Calculated properties

| formula | system | functional | remark | dTS(O-H), breaking bond [angstrom] | magnitude of the TS imaginary frequency with the slab atoms held fixed [1/cm] | Bader charge on the adsorbate in the transition state (net) [e] | ΔZPE‡ (forward) [eV] |
|---|---|---|---|---|---|---|---|
| CH3OH(ads) → CH3O(ads) + H(ads) on Rh(111) with 1.3 nm⁻² of preadsorbed hexafluoroacetylacetonate | 1.57 nm² cell, hfac: hexafluoroacetylacetonate | rev-vdW-DF2 | the barrier may be too high, as the path starts above the reactants' lowest state | 1.54 | 791 | -0.21 | -0.26 |